Calculated properties

* TaVPd4 in Pmmm: r²SCAN mean spins with what they induce (V) 1.79 μB